DFT results

| Compound | Symmetry | Method | Result |
|---|---|---|---|
| NiPdTe3 | #186 | r2SCAN+rVV10 | crystallographic density D_x 8.26 g cm⁻³; energy above the convex hull of competing phases 35 meV atom⁻¹; cohesive energy of the solid 3.64 eV atom⁻¹; density of states at the Fermi energy 0.62 per eV per atom |
| La3MgAl8 | #115 | r2SCAN | crystallographic density D_x 4.19 g cm⁻³; energy above the convex hull of competing phases 54 meV atom⁻¹; cohesive energy of the solid 3.92 eV atom⁻¹; density of states at the Fermi energy 0.69 per eV per atom |
| CdZnHf4N3 | #156 | r2SCAN | crystallographic density D_x 12.00 g cm⁻³; energy above the convex hull of competing phases 81 meV atom⁻¹; cohesive energy of the solid 5.98 eV atom⁻¹; density of states at the Fermi energy 0.35 per eV per atom |
| CsYTe4 | #124 | r2SCAN+rVV10 | crystallographic density D_x 5.69 g cm⁻³; cohesive energy of the solid 3.61 eV atom⁻¹ |